Relaxed structures from a DFT study of interstitial H near the interface of HfO2 on In-terminated InP(001)

They can include metastable forms and reference structures, such as a clean host or a free molecule. Learned potentials proposed many of the starting structures, and made any amorphous part.

A periodic cell (H3Hf40In48O91P40, charge -1), relaxed in r2SCAN:
222
Lattice="11.8136 0 0 0 11.8136 0 -0.8021 0.7051 27.9106" pbc="T T T"
O 1.344 1.61 0.24
In 9.155 5.587 0.167
In 11.674 8.82 0.234
In 5.277 9.248 0.237
H 9.587 10.481 0.243
In 8.765 0.178 0.607
In 11.531 3.106 0.711
In 2.734 0.129 1.145
P 7.16 4.509 1.507
P 10.035 7.492 1.646
P 4.01 7.554 1.648
P 1.309 4.835 1.66
P 6.926 10.552 1.751
P 4.309 1.922 1.858
P 1.036 10.363 1.99
P 10.014 1.711 2.155
In 5.639 6.065 2.997
In 8.463 9.016 3.099
In 2.628 3.34 3.227
In 11.546 6.079 3.213
In 5.594 0.21 3.322
In 2.641 8.925 3.342
In 8.416 3.221 3.361
In 11.493 0.146 3.469
P 7.034 7.525 4.617
P 1.235 1.722 4.726
P 4.187 4.721 4.685
P 9.994 4.679 4.738
P 9.928 10.424 4.727
P 7.032 1.673 4.826
P 1.121 7.53 4.802
P 4.077 10.524 4.752
In 2.622 0.208 6.241
In 11.475 3.146 6.175
In 5.544 3.196 6.221
In 2.672 6.104 6.221
In 8.501 6.129 6.205
In 5.592 9.016 6.16
In 11.455 9.039 6.233
In 8.541 11.968 6.222
P 1.133 4.641 7.644
P 10.025 1.641 7.68
P 4.079 1.718 7.693
P 7.031 4.649 7.71
P 4.107 7.601 7.707
P 9.979 7.579 7.699
P 1.11 10.55 7.696
P 7.065 10.48 7.669
In 8.528 3.132 9.135
In 5.59 12.012 9.074
In 2.573 3.19 9.15
In 5.553 6.116 9.216
In 11.483 6.112 9.151
In 8.54 9.045 9.205
In 2.588 9.066 9.174
In 11.463 11.993 9.234
P 7.049 1.628 10.593
P 1.114 1.742 10.648
P 10.007 4.617 10.589
P 4.107 10.587 10.559
P 3.975 4.689 10.667
P 1.09 7.609 10.661
P 7.072 7.568 10.671
P 10.035 10.459 10.728
In 5.479 3.106 11.966
In 5.581 9.128 12.037
In 2.648 12.076 12.024
In 8.571 6.054 12.13
In 8.505 11.948 12.111
In -0.3 3.276 12.153
In 2.483 6.162 12.234
In 11.447 8.947 12.332
P 6.936 4.563 13.402
P 9.944 1.743 13.481
P 4.082 7.748 13.521
P 1.282 10.585 13.509
P 4.103 1.683 13.604
P 7.001 10.527 13.62
P 0.916 4.811 13.784
P 9.977 7.368 13.762
In 11.333 11.919 14.715
In 2.792 3.488 14.776
In 5.612 6.192 14.784
In 8.205 2.968 14.868
In 8.402 8.93 15.035
In 2.93 9.396 15.082
In 5.68 12.132 15.116
O 10.202 10.216 15.208
O 3.999 5.102 15.583
O 9.308 4.501 15.833
In 11.003 6.004 15.827
O 7.145 1.521 15.926
O 7.063 7.245 15.875
O 4.409 10.623 16.058
H 2.04 8.807 16.412
O 2.467 3.169 16.82
O -0.436 7.923 16.783
O -0.127 11.863 16.763
O 0.997 5.629 17.147
Hf 10.767 9.885 17.086
O 8.625 9.073 17.177
O 11.092 3.044 17.431
Hf 3.233 5.155 17.462
O 4.968 1.16 17.625
O 7.061 3.577 17.713
Hf 9.063 3.978 17.751
O 6.783 11.237 17.808
O 9.025 1.896 17.949
O 2.995 7.147 17.881
Hf 7.205 7.39 17.877
O 10.373 5.713 17.961
Hf 4.795 10.891 17.996
Hf 7.05 1.512 18.174
Hf 10.978 1.166 18.331
Hf 3.266 2.056 18.306
O 4.449 3.823 18.324
O 5.452 6.271 18.33
Hf 0.952 7.493 18.279
O 5.829 8.77 18.31
O 0.673 9.513 18.301
O 9.808 11.155 18.334
O 2.903 11.797 18.499
Hf 0.174 4.301 18.677
H 1.011 2.313 18.811
O 7.897 5.574 18.87
Hf 8.134 10.2 19.028
O 2.103 4.785 19.182
Hf 6.065 4.526 19.384
Hf 4.26 7.661 19.445
O 8.54 7.949 19.388
O 9.992 4.109 19.604
O 3.994 9.774 19.565
O 0.405 11.794 19.6
Hf 1.864 10.413 19.71
O 6.315 2.57 19.878
Hf 9.589 6.286 19.946
O 7.733 12.237 19.931
O -0.206 6.958 19.964
O 2.161 8.167 19.992
O 3.253 2.541 20.236
O 10.454 1.524 20.486
O 4.131 5.659 20.519
O 6.827 9.803 20.634
O 9.521 10.117 20.613
O 5.032 12.096 20.687
O 0.35 4.064 20.755
Hf 2.344 4.302 21.16
Hf 10.963 11.486 21.227
Hf 6.805 1.388 21.425
O 4.885 8.006 21.409
O 0.551 9.886 21.391
Hf 5 10.209 21.444
Hf 10.291 3.305 21.472
O 6.519 5.001 21.457
O 2.847 11.094 21.519
O 9.335 5.215 21.709
Hf 0.969 7.783 21.729
Hf 3.429 1.254 21.787
O 8.277 2.737 22.052
Hf 8.232 9.888 22.126
O 1.992 2.667 22.315
Hf 5.039 6.126 22.317
O 1.825 5.972 22.384
O 8.219 7.975 22.526
O 5.055 2.073 22.574
O 6.741 11.389 22.627
O 0.442 12.27 22.616
O 9.682 11.222 22.842
O -0.468 7.712 22.986
O 2.311 8.754 23.007
O 3.949 4.521 23.083
Hf 7.89 4.621 23.133
O -0.561 3.423 23.267
Hf 1.636 10.684 23.265
O 4.635 10.199 23.433
O 2.751 0.759 23.776
Hf 0.787 2.062 23.908
O 6.544 6.059 23.853
O 4.049 6.799 24.129
O 9.112 5.946 24.304
O 8.07 9.846 24.286
O -0.047 10.025 24.322
Hf 4.643 3 24.418
O 6.586 3.284 24.35
Hf 2.241 5.668 24.398
Hf 8.073 7.746 24.497
O 8.996 3.433 24.569
Hf 6.272 10.877 24.625
O 2.197 3.593 24.698
O 10.849 0.926 24.75
O 0.21 5.901 24.833
O 6.016 8.479 24.779
Hf 3.743 8.808 24.773
Hf 9.899 10.809 24.807
Hf -0.094 8.046 24.932
O 5.249 0.901 24.963
O 2.467 10.368 25.134
Hf 10.456 4.668 25.159
O 1.986 7.597 25.3
O 7.977 12.043 25.284
O 9.816 8.564 25.429
Hf 7.851 2.161 25.609
Hf 5.51 6.552 25.702
Hf 3.421 12.084 25.781
O 1.445 1.222 25.92
O -0.065 3.24 25.899
O 4.991 4.623 25.969
O 4.847 10.431 26.108
O 3.734 2.383 26.408
O 7.359 6.87 26.392
Hf -0.594 1.197 26.642
Hf 1.865 3.273 26.686
O 2.26 5.22 26.723
O 4.198 7.782 26.66
O 10.684 11.077 26.761
O 9.43 2.03 26.982
O 9.803 5.048 27.12
O 0.231 8.208 27.096
O 6.764 2.278 27.309
In 2.036 7.172 27.503
In 5.133 3.478 27.81
O 3.14 11.58 27.755

A periodic cell (H3Hf40In48O91P40, charge -1), relaxed in r2SCAN:
222
Lattice="11.8136 0 0 0 11.8136 0 -0.8021 0.7051 27.9106" pbc="T T T"
In 9.203 5.543 0.098
O 1.277 1.567 0.186
In 5.339 9.124 0.17
In 11.571 8.87 0.308
In 8.872 0.156 0.574
In 11.581 3.115 0.719
H 9.888 10.458 0.677
In 2.748 0.067 1.053
P 7.195 4.498 1.462
P 4.02 7.505 1.613
P 6.995 10.504 1.639
P 1.316 4.816 1.732
P 10.018 7.417 1.664
P 4.301 1.894 1.763
P 1.082 10.341 1.991
P 10.057 1.732 2.137
In 5.686 6.054 2.967
In 8.495 9.011 3.077
In 5.651 0.189 3.206
In 2.714 3.303 3.232
In 8.458 3.243 3.337
In 11.554 6.095 3.259
In 2.71 8.907 3.326
In 11.54 0.154 3.442
P 7.072 7.523 4.6
P 1.286 1.72 4.715
P 4.25 4.713 4.675
P 9.978 10.422 4.699
P 4.155 10.527 4.706
P 7.066 1.653 4.759
P 10.039 4.664 4.759
P 1.18 7.537 4.804
In 2.701 0.211 6.213
In 8.582 0.157 6.189
In 11.549 3.149 6.192
In 5.615 3.18 6.203
In 2.734 6.102 6.221
In 8.553 6.147 6.2
In 5.652 9.021 6.15
In 11.515 9.057 6.226
P 10.068 1.646 7.657
P 4.151 1.712 7.685
P 1.216 4.64 7.665
P 7.097 4.648 7.689
P 4.179 7.6 7.703
P 10.048 7.588 7.694
P 7.133 10.476 7.665
P 1.184 10.566 7.679
In 8.604 3.157 9.133
In 5.662 12.012 9.077
In 2.685 3.203 9.177
In -0.263 6.122 9.158
In 5.641 6.119 9.216
In 2.67 9.088 9.163
In 8.618 9.051 9.216
In 11.52 12.011 9.207
P 7.124 1.649 10.577
P 1.158 1.766 10.622
P 10.069 4.64 10.611
P 1.181 7.622 10.644
P 4.19 10.588 10.572
P 4.13 4.672 10.702
P 7.176 7.548 10.69
P 10.093 10.501 10.731
In 5.696 9.126 12.042
In 2.695 12.105 11.987
In 5.659 3.121 12.067
In 8.571 12.021 12.123
In -0.218 3.306 12.166
In 8.617 6.013 12.215
In 2.617 6.185 12.2
In -0.253 9.003 12.288
P 10.044 1.758 13.545
P 4.245 7.708 13.515
P 1.361 10.613 13.491
P 4.117 1.713 13.566
P 7.194 4.412 13.603
P 7.094 10.566 13.624
P 0.989 4.905 13.726
P 10.015 7.496 13.764
In 2.83 3.548 14.723
In 5.716 6.062 14.777
In -0.394 11.904 14.755
In 2.911 9.26 15.044
In 8.613 9.141 15.123
In 5.592 12.056 15.058
In 8.498 2.815 15.264
O 10.438 10.182 15.465
O 4.001 5.159 15.576
In 11.034 6.277 15.796
O 6.884 1.608 15.887
H 1.732 8.384 15.937
O 7.125 6.876 16.016
O 4.242 10.624 16.034
O 9.668 4.616 16.191
O 2.41 3.332 16.752
O -0.079 12.109 16.791
O 8.028 9.143 17.081
O 0.711 5.694 17.19
O 11.124 8.056 17.188
O 8.992 2.159 17.356
Hf 3.219 5.227 17.433
Hf 11.165 10.191 17.379
O 4.785 1.257 17.659
O 6.564 11.337 17.727
O 6.939 3.754 17.755
O 2.826 7.196 17.855
Hf 6.976 7.477 17.865
Hf 6.839 1.646 18.02
Hf 8.86 4.326 17.978
Hf 4.621 10.92 17.982
O 9.567 11.274 17.993
O 5.476 8.789 18.192
O 1.141 9.46 18.211
Hf 3.012 2.116 18.267
O 5.21 6.26 18.303
O 0.596 2.399 18.402
O 4.28 3.854 18.357
O 2.754 11.842 18.407
Hf 10.689 1.279 18.463
Hf 0.836 7.476 18.474
O 10.271 5.688 18.727
Hf 0.11 4.319 18.754
Hf 8.012 10.32 18.811
O 7.705 5.752 19.1
O 10.084 3.276 19.225
O 1.937 5.03 19.227
O 8.37 8.174 19.29
O -0.1 11.342 19.269
Hf 4.073 7.694 19.433
Hf 5.862 4.602 19.464
O 3.833 9.807 19.603
O 7.7 0.625 19.687
O 6.166 2.633 19.824
Hf 1.862 10.604 19.792
O 3.09 2.65 20.191
O -0.442 7.397 20.232
O 2.124 7.956 20.154
Hf 9.37 6.765 20.317
O 9.47 10.257 20.425
H 1.663 0.609 20.459
O 6.757 9.903 20.485
O 10.543 1.387 20.623
O 4.07 5.621 20.566
O 4.913 12.083 20.59
O 0.199 4.194 20.776
Hf 2.283 4.377 21.194
Hf 6.659 1.375 21.287
Hf 10.997 11.383 21.27
Hf 10.231 3.262 21.411
O 4.898 8.004 21.373
Hf 4.955 10.209 21.447
O 6.398 4.937 21.512
O 9.214 5.034 21.487
O 0.61 9.902 21.46
Hf 3.187 1.211 21.67
O 2.935 10.949 21.702
Hf 0.896 7.78 21.843
Hf 8.222 9.841 21.903
O 8.194 2.636 22.012
O 8.461 7.837 22.146
O 1.862 2.718 22.302
Hf 4.983 6.151 22.344
O 4.921 2.072 22.404
O 1.752 5.962 22.49
O 6.708 11.342 22.531
O 0.541 12.223 22.694
O 9.687 11.105 22.761
O 3.859 4.54 23.069
Hf 7.779 4.455 23.103
O -0.549 7.665 23.11
O 11.09 3.347 23.247
O 2.23 8.681 23.192
Hf 1.648 10.629 23.371
O 4.653 10.076 23.45
O 2.923 0.955 23.82
O 6.567 6.075 23.787
Hf 0.741 2.049 23.925
O 8.119 9.681 23.999
O 9.123 5.795 24.085
Hf 4.456 2.882 24.209
O 6.411 3.257 24.239
O 4.056 6.802 24.179
Hf 8.147 7.619 24.322
O -0.037 9.962 24.377
Hf 2.226 5.656 24.509
Hf 6.341 10.696 24.536
O 10.812 0.834 24.696
O 8.801 3.336 24.673
O 2.167 3.574 24.694
O 6.156 8.452 24.721
Hf 9.864 10.706 24.752
O 0.176 5.846 24.911
Hf 3.746 8.781 24.868
O 5.463 0.871 24.956
Hf -0.096 7.995 25.034
Hf 10.39 4.541 25.088
O 2.521 10.402 25.183
O 8.003 11.808 25.274
O 9.76 8.483 25.381
Hf 7.562 1.96 25.5
O 2.005 7.547 25.515
Hf 5.591 6.542 25.694
O -0.1 3.129 25.803
Hf 3.56 12.082 25.784
O 1.439 1.141 25.904
O 4.95 4.686 26.003
O 4.92 10.402 26.057
O 7.512 6.783 26.245
O 3.744 2.338 26.338
Hf -0.686 1.124 26.589
Hf 1.849 3.158 26.669
O 4.411 7.849 26.677
O 10.639 10.991 26.702
O 2.176 5.118 26.787
O 9.277 1.797 26.888
O 9.842 4.967 27.077
O 0.075 8.157 27.183
O 6.714 2.217 27.282
In 5.13 3.493 27.744
In 1.779 7.01 27.691
O 3.258 11.554 27.736

A periodic cell (H3Hf40In48O91P40, charge -1), relaxed in r2SCAN:
222
Lattice="11.8136 0 0 0 11.8136 0 -0.8021 0.7051 27.9106" pbc="T T T"
O 1.476 1.438 0.209
In 9.093 5.654 0.175
In 5.279 9.221 0.172
In 11.645 8.898 0.304
In 11.56 3.161 0.503
In 8.861 0.181 0.617
H 9.821 10.468 0.557
In 2.804 0.079 1.168
P 7.153 4.514 1.506
P 1.348 4.801 1.613
P 4.03 7.551 1.63
P 10.052 7.481 1.677
P 6.979 10.523 1.665
P 4.381 1.888 1.855
P 1.1 10.338 2.046
P 10.126 1.779 2.09
In 5.659 6.064 2.987
In 8.494 9.017 3.079
In 2.686 3.313 3.184
In 11.586 6.048 3.183
In 5.684 0.177 3.282
In 8.479 3.221 3.312
In 11.537 0.17 3.432
In 2.694 8.888 3.366
P 7.068 7.52 4.604
P 1.291 1.718 4.71
P 4.218 4.701 4.67
P 10.044 4.66 4.728
P 9.97 10.433 4.693
P 4.149 10.51 4.734
P 7.107 1.655 4.789
P 1.157 7.485 4.797
In 2.679 0.192 6.212
In 11.525 3.127 6.163
In 5.597 3.167 6.179
In 2.706 6.067 6.218
In 8.543 6.116 6.178
In 5.637 8.996 6.158
In 11.487 9.024 6.194
In 8.589 11.95 6.208
P 10.076 1.615 7.669
P 4.138 1.694 7.674
P 1.177 4.607 7.653
P 7.077 4.621 7.682
P 4.146 7.571 7.695
P 10.021 7.561 7.68
P 1.159 10.524 7.663
P 7.115 10.46 7.663
In 8.57 3.102 9.111
In 2.634 3.158 9.143
In 11.516 6.087 9.134
In 5.634 11.983 9.065
In 5.595 6.08 9.191
In 2.62 9.034 9.152
In 8.578 9.012 9.193
In 11.515 11.959 9.209
P 4.146 10.547 10.542
P 7.096 1.6 10.583
P 1.166 1.704 10.631
P 10.039 4.587 10.577
P 4.038 4.656 10.67
P 7.101 7.533 10.662
P 1.135 7.567 10.651
P 10.086 10.42 10.71
In 5.544 3.077 11.976
In 5.593 9.075 12.032
In 2.692 12.034 12.007
In -0.247 3.248 12.122
In 8.576 5.997 12.114
In 8.55 11.904 12.083
In 2.53 6.124 12.227
In -0.335 8.895 12.312
P 10.015 1.689 13.443
P 6.992 4.51 13.457
P 1.331 10.519 13.479
P 4.153 1.639 13.588
P 4.115 7.7 13.556
P 7.037 10.482 13.588
P 9.987 7.316 13.739
P 0.959 4.772 13.772
In 11.388 11.85 14.674
In 2.825 3.426 14.756
In 5.618 6.115 14.83
In 8.337 2.908 14.876
In 8.404 8.869 15.007
In 2.961 9.377 15.096
O 10.202 10.166 15.139
In 5.748 12.094 15.084
O 3.966 5.073 15.615
In 10.998 6.008 15.81
O 7.186 1.515 15.903
O 9.479 4.368 15.898
O 7.086 7.161 15.909
O 4.446 10.633 16.032
H 2.102 8.942 16.512
O -0.4 7.93 16.735
O -0.125 11.788 16.724
O 2.479 3.074 16.806
Hf 10.733 9.87 17.029
O 8.612 9.038 17.147
O 0.917 5.633 17.152
Hf 3.072 5.11 17.441
O 5.037 1.179 17.585
O 6.971 3.671 17.684
O 6.793 11.26 17.748
O 9.079 2.081 17.798
Hf 8.906 4.122 17.806
O 2.961 7.117 17.85
O -0.088 2.862 17.914
Hf 7.185 7.435 17.898
O 10.244 5.782 17.963
Hf 4.814 10.874 17.972
Hf 7.079 1.554 18.109
O 9.71 11.182 18.181
Hf 10.899 1.099 18.318
Hf 3.369 2.018 18.252
Hf 0.943 7.533 18.271
O 5.796 8.827 18.258
O 4.354 3.881 18.361
O 5.453 6.339 18.387
O 0.575 9.53 18.351
O 2.915 11.799 18.447
Hf 0.025 4.544 18.839
O 7.82 5.636 18.971
Hf 8.118 10.241 18.998
O 1.995 4.893 19.243
Hf 4.216 7.679 19.422
O 8.51 8.026 19.416
Hf 5.951 4.587 19.455
O 3.956 9.771 19.529
O 9.885 4.154 19.639
O 0.422 11.921 19.602
Hf 1.819 10.437 19.714
O 6.281 2.611 19.819
O 7.702 12.31 19.833
O -0.247 6.863 19.939
O 2.12 8.17 19.97
Hf 9.482 6.346 20.062
O 3.055 2.488 20.16
O 10.306 1.556 20.272
O 4.12 5.609 20.536
O 6.821 9.843 20.605
O 9.528 10.316 20.554
O 5.006 12.108 20.635
O 0.292 3.998 20.818
Hf 2.301 4.32 21.195
Hf 10.96 11.739 21.31
Hf 6.755 1.415 21.372
O 4.859 8.001 21.374
O 0.538 9.916 21.364
Hf 4.983 10.218 21.415
Hf 10.235 3.262 21.524
O 6.462 5.002 21.497
O 2.88 11.051 21.491
Hf 0.935 7.829 21.745
Hf 3.373 1.238 21.757
O 9.283 5.221 21.761
O 8.226 2.738 22.049
Hf 8.273 9.915 22.066
O 1.985 2.683 22.334
Hf 4.984 6.141 22.349
O 1.792 5.987 22.382
O 8.277 7.988 22.449
H 10.77 1.665 22.46
O 5.018 2.112 22.479
O 6.761 11.43 22.579
O 0.684 12.222 22.565
O 9.733 11.192 22.855
O -0.474 7.749 23.019
O 2.31 8.714 23.012
O 3.895 4.524 23.115
Hf 7.845 4.618 23.167
Hf 1.701 10.648 23.285
O -0.616 3.694 23.422
O 4.629 10.203 23.397
O 2.925 0.76 23.753
Hf 0.611 2.095 23.77
O 6.513 6.088 23.846
O 4.025 6.806 24.162
O 8.066 9.853 24.199
O 6.546 3.277 24.289
O 9.055 5.979 24.297
O -0.012 10.077 24.337
Hf 4.632 2.987 24.355
Hf 2.163 5.724 24.446
Hf 8.05 7.775 24.449
O 8.912 3.458 24.649
Hf 6.292 10.87 24.571
O 10.793 0.975 24.732
O 1.9 3.684 24.672
O 6.014 8.504 24.712
Hf 3.77 8.819 24.805
Hf 9.878 10.814 24.817
O 0.168 6.015 24.925
O 5.353 0.941 24.957
Hf -0.096 8.126 24.989
Hf 10.412 4.739 25.128
O 2.5 10.39 25.15
O 7.989 11.975 25.314
O 1.993 7.657 25.378
O 9.789 8.627 25.4
Hf 7.763 2.11 25.597
O 1.339 1.341 25.714
Hf 5.508 6.554 25.714
Hf 3.475 12.122 25.729
O 5.031 4.62 25.975
O 4.879 10.471 26.059
O 3.687 2.405 26.299
O -0.269 3.43 26.296
O 7.341 6.961 26.372
Hf -0.601 1.205 26.633
Hf 1.811 3.277 26.632
O 2.307 5.233 26.684
O 4.274 7.855 26.669
O 10.723 11.087 26.747
O 9.348 1.906 26.961
O 9.683 5.157 27.117
O 0.171 8.251 27.137
O 6.743 2.265 27.316
In 1.926 7.136 27.571
O 3.156 11.593 27.69
In 5.123 3.479 27.796

A periodic cell (H3Hf40In48O91P40, net moment 1 μB), relaxed in r2SCAN:
222
Lattice="11.8136 0 0 0 11.8136 0 -0.8021 0.7051 27.9106" pbc="T T T"
O 1.349 1.604 0.241
In 9.158 5.584 0.158
In 11.671 8.819 0.228
In 5.276 9.238 0.224
H 9.602 10.479 0.272
In 8.775 0.183 0.601
In 11.53 3.1 0.693
In 2.736 0.126 1.138
P 7.162 4.507 1.504
P 10.037 7.486 1.645
P 4.009 7.551 1.648
P 1.308 4.829 1.655
P 6.929 10.55 1.738
P 4.313 1.918 1.859
P 1.038 10.36 1.988
P 10.018 1.714 2.157
In 5.642 6.063 2.986
In 8.465 9.015 3.085
In 2.628 3.334 3.219
In 11.547 6.073 3.206
In 5.599 0.207 3.312
In 2.644 8.923 3.335
In 8.415 3.222 3.355
In 11.497 0.143 3.461
P 7.035 7.526 4.61
P 1.236 1.721 4.724
P 4.186 4.72 4.678
P 9.993 4.679 4.737
P 9.928 10.423 4.721
P 4.08 10.524 4.748
P 7.033 1.672 4.822
P 1.122 7.529 4.796
In 2.624 0.208 6.236
In 11.475 3.146 6.171
In 5.543 3.197 6.215
In 2.674 6.104 6.215
In 8.498 6.131 6.2
In 5.595 9.015 6.153
In 11.456 9.039 6.225
In 8.543 11.967 6.216
P 1.134 4.642 7.639
P 10.024 1.642 7.676
P 4.08 1.718 7.689
P 7.028 4.65 7.705
P 4.108 7.602 7.701
P 9.978 7.581 7.693
P 7.065 10.482 7.664
P 1.11 10.552 7.691
In 8.523 3.131 9.133
In 11.483 6.114 9.149
In 5.59 12.012 9.078
In 2.576 3.194 9.15
In 5.552 6.119 9.217
In 8.541 9.048 9.204
In 2.591 9.07 9.17
In 11.462 11.995 9.234
P 7.047 1.63 10.593
P 1.116 1.743 10.642
P 10.004 4.618 10.58
P 4.105 10.589 10.558
P 3.978 4.69 10.666
P 1.092 7.614 10.651
P 7.071 7.576 10.668
P 10.031 10.465 10.727
In 5.481 3.108 11.981
In 5.582 9.134 12.049
In 2.646 12.078 12.032
In -0.308 3.274 12.149
In 8.57 6.058 12.132
In 8.497 11.95 12.128
In 2.487 6.17 12.234
In 11.455 8.958 12.333
P 6.939 4.571 13.405
P 9.944 1.746 13.48
P 4.084 7.748 13.52
P 1.283 10.587 13.51
P 4.098 1.687 13.608
P 6.987 10.539 13.633
P 9.987 7.374 13.749
P 0.911 4.817 13.763
In 11.328 11.918 14.721
In 2.789 3.499 14.788
In 5.613 6.196 14.797
In 8.211 2.977 14.878
In 8.394 8.939 15.054
In 2.926 9.386 15.091
O 10.198 10.21 15.207
In 5.657 12.149 15.172
O 3.994 5.109 15.58
O 9.312 4.511 15.838
O 7.158 1.524 15.921
In 10.995 6.008 15.857
O 7.071 7.252 15.871
O 4.398 10.607 16.069
H 1.99 8.768 16.373
O 2.462 3.178 16.82
O -0.45 7.923 16.791
O -0.126 11.861 16.761
O 0.991 5.632 17.143
Hf 10.771 9.889 17.091
O 8.62 9.073 17.181
O 11.09 3.046 17.437
Hf 3.24 5.162 17.471
O 4.962 1.158 17.585
O 7.06 3.58 17.708
Hf 9.06 3.981 17.762
O 6.777 11.241 17.803
O 9.022 1.899 17.95
O 2.994 7.156 17.877
Hf 7.204 7.389 17.884
O 10.368 5.715 17.972
Hf 4.793 10.887 18.009
Hf 7.049 1.516 18.176
Hf 10.976 1.167 18.336
Hf 3.264 2.057 18.302
O 4.448 3.818 18.32
O 5.443 6.265 18.311
Hf 0.952 7.491 18.286
O 5.828 8.767 18.314
O 0.682 9.511 18.292
O 9.806 11.158 18.328
O 2.908 11.799 18.505
Hf 0.174 4.302 18.683
H 1.022 2.314 18.805
O 7.891 5.575 18.88
Hf 8.131 10.204 19.029
O 2.1 4.805 19.184
Hf 6.058 4.529 19.392
Hf 4.258 7.66 19.446
O 8.535 7.95 19.39
O 9.99 4.11 19.61
O 3.989 9.77 19.567
O 0.402 11.79 19.594
Hf 1.863 10.412 19.715
O 6.312 2.571 19.872
O 7.731 12.239 19.924
Hf 9.585 6.288 19.959
O -0.211 6.959 19.97
O 2.159 8.163 19.993
O 3.254 2.544 20.23
O 10.456 1.524 20.481
O 4.148 5.655 20.508
O 6.826 9.804 20.632
O 9.52 10.12 20.608
O 5.031 12.093 20.671
O 0.352 4.058 20.755
Hf 2.346 4.302 21.162
Hf 10.963 11.486 21.228
Hf 6.804 1.389 21.424
O 4.883 8.006 21.408
O 0.551 9.886 21.388
Hf 5 10.209 21.445
Hf 10.29 3.303 21.476
O 6.521 4.998 21.46
O 2.848 11.094 21.517
O 9.337 5.212 21.716
Hf 0.967 7.782 21.731
Hf 3.428 1.254 21.781
O 8.278 2.733 22.049
Hf 8.233 9.887 22.124
O 1.994 2.666 22.311
Hf 5.041 6.126 22.319
O 1.828 5.973 22.38
O 8.222 7.973 22.522
O 5.056 2.069 22.568
O 6.74 11.39 22.622
O 0.444 12.271 22.613
O 9.682 11.221 22.84
O -0.471 7.712 22.987
O 2.312 8.755 23.005
O 3.948 4.519 23.074
Hf 7.888 4.619 23.136
O -0.558 3.427 23.271
Hf 1.636 10.684 23.266
O 4.634 10.203 23.432
O 2.754 0.762 23.773
Hf 0.79 2.06 23.906
O 6.542 6.059 23.853
O 4.048 6.797 24.13
O 6.586 3.282 24.347
O 9.109 5.945 24.307
O 8.068 9.846 24.281
O -0.046 10.025 24.321
Hf 4.642 2.998 24.412
Hf 2.24 5.669 24.396
Hf 8.072 7.746 24.495
O 8.996 3.429 24.566
Hf 6.273 10.879 24.622
O 10.849 0.928 24.747
O 2.196 3.594 24.695
O 0.212 5.902 24.831
O 6.013 8.478 24.775
Hf 3.743 8.81 24.767
Hf 9.897 10.808 24.805
Hf -0.095 8.047 24.932
O 5.251 0.906 24.96
Hf 10.458 4.667 25.149
O 2.469 10.369 25.132
O 1.986 7.599 25.298
O 7.979 12.041 25.288
O 9.815 8.568 25.429
Hf 7.85 2.16 25.607
Hf 5.508 6.554 25.702
Hf 3.423 12.086 25.778
O 1.445 1.224 25.916
O -0.068 3.244 25.908
O 4.991 4.624 25.965
O 4.849 10.434 26.103
O 3.734 2.383 26.408
O 7.356 6.875 26.392
Hf -0.591 1.195 26.638
Hf 1.865 3.275 26.682
O 2.263 5.222 26.724
O 4.197 7.789 26.663
O 10.683 11.077 26.761
O 9.431 2.027 26.987
O 9.801 5.046 27.115
O 0.231 8.205 27.097
O 6.768 2.28 27.31
In 2.04 7.175 27.494
In 5.132 3.476 27.801
O 3.141 11.576 27.753
